[HSE06 hybrid DFT] Ca₆Mg₂N (space group No. 225): density of states within about 0.2 eV of the Fermi energy = 0.671 states/eV per atom